DFT results

- Li4AgCl5 (R-3m), +1% uniaxial strain along [11-20]: LDA energy relative to the unstrained structure 0.255 meV per atom, stress along the uniaxial loading direction (positive for tension) 0.498 GPa
- CoNiSi4 (P4/mmm), -1% biaxial strain in the (001) plane: MACE-MPA-0 (machine-learned potential) energy relative to the unstrained structure 1.575 meV per atom, direction-averaged in-plane stress σip (positive for tension) -1.929 GPa
- FeSi-type manganese monosilicide, -0.5% biaxial strain in the (001) plane: PET-OMat-S (machine-learned potential) energy relative to the unstrained structure 0.636 meV per atom, direction-averaged in-plane stress σip (positive for tension) -1.794 GPa
- InAl7N8 (#8), +0.8% uniaxial strain along [100]: PBEsol energy relative to the unstrained structure 0.603 meV per atom, stress along the uniaxial loading direction (positive for tension) 2.296 GPa
- alpha-quartz silica, +2.4% biaxial strain in the (0001) plane, other dimensions held: non-SCC DFTB (tight binding) energy relative to the unstrained structure 3.217 meV per atom, direction-averaged in-plane stress σip (positive for tension) 1.664 GPa
- TaNbP2 (Imm2), +4.5% uniaxial strain along [010]: PBEsol energy relative to the unstrained structure 22.93 meV per atom, stress along the uniaxial loading direction (positive for tension) 10.67 GPa
- La3Ti2AlO9 (P-3m1), +1.5% shear strain between [0001] and [11-20]: SevenNet-0 (machine-learned potential) energy relative to the unstrained structure -4.454 meV per atom, shear stress component 0.903 GPa
- NaPd3 (I4/mmm), +1% biaxial strain in the (001) plane: PET-OMat-S (machine-learned potential) energy relative to the unstrained structure 0.924 meV per atom, direction-averaged in-plane stress σip (positive for tension) 0.890 GPa